Computed values

DFT-HSE06 predicts that Ge on Y's site next to interstitial O in cubic Y2O3 (Ia-3) (charge +2, spin 1/2, on the Y site with 6 O at a mean 2.28 Å, about C1 symmetry, nucleus: Y with 6 O at 2.20 to 2.46 Å, 2.35 Å from the atom with the most spin) (remark: the isotropic part lacks core polarization) has a ⁸⁹Y HFC principal value (smallest in magnitude) of 4.79 MHz, an intermediate-magnitude principal value of the ⁸⁹Y hyperfine tensor of 4.80 MHz and a largest-magnitude principal value of the ⁸⁹Y hyperfine tensor of 5.39 MHz.